Calculated properties

Q: What does r2SCAN-D4//ωB97X-D3(BJ) give for ion-pair production in the gas phase (e + Ni(CO)2(N2) → N2⁺ + Ni(CO)2⁻ + e) (remark: not checked against measurements; the double hybrid and the other functionals disagree)?
A: The thermochemical threshold energy at 0 K is 15.66 eV.

Task: estimate the ωB97M-V//ωB97X-D3(BJ) result for the gas-phase dissociative ionization e⁻ + Si(NMe2)2(NEtMe) → Si(NMe2)2 + NEtMe⁺ (rearranged) + 2 e⁻ (remark: not checked against measurements).
Answer: thermochemical threshold energy at 0 K 7.05 eV